DFT results

- MgYPt2 in P4/mmm, no. 123: BLYP density of states within about 0.2 eV of the Fermi level 0.353 states/eV per atom
- WC-type ZrSe, (11-20) surface plane, thickness t = 10.6 Å: r2SCAN meta-GGA work function 3.41 eV